First-principles data

formula & symmetry & system & theory & result \\
\hline
In$_4$P$_2$AsSb & R3m & +1.6% equibiaxial strain in (0001), other strain components zero & PBE+D3 & energy relative to the unstrained cell 5.587 meV/atom; mean in-plane stress, positive in tension 1.842 GPa \\
Al$_2$AsP & P-4m2 & uniaxially strained by -1.5% along [110] & MACE-MPA-0 (machine-learned potential) & energy relative to the unstrained cell 1.050 meV/atom; uniaxial stress, positive in tension -0.997 GPa \\
full-Heusler LiIrGa$_2$ & - & +3% equibiaxial strain in (001), other strain components zero & SevenNet-0 (machine-learned potential) & energy relative to the unstrained cell 18.85 meV/atom; mean in-plane stress, positive in tension 6.684 GPa \\
TiMo2CrB4 & Amm2 & +2% biaxial strain in the (100) plane & PET-OMat-S (machine-learned potential) & energy relative to the unstrained cell 12.73 meV/atom; mean in-plane stress, positive in tension 9.944 GPa \\
calcium magnesium metasilicate diopside & - & +2% equibiaxial strain in (001), other strain components zero & rigid-ion Morse (force field) & energy relative to the unstrained cell 6.392 meV/atom; mean in-plane stress, positive in tension 4.227 GPa \\
LaYAl$_2$O$_6$ & Imm2 & strained +1.8% in shear between [001] and [100] & PET-OMAD-S (machine-learned potential) & energy relative to the unstrained cell 0.811 meV/atom; shear stress 1.366 GPa \\
wurtzite gallium arsenide & - & uniaxially strained by -2.4% along [1-100] & PBEsol+D3(BJ) & energy relative to the unstrained cell 4.717 meV/atom; uniaxial stress, positive in tension -2.787 GPa \\
GaAlO$_3$ & Cm & +1.6% equibiaxial strain in (001), other strain components zero & PET-MAD-S 1.6 (machine-learned potential) & energy relative to the unstrained cell 6.880 meV/atom; mean in-plane stress, positive in tension 6.675 GPa \\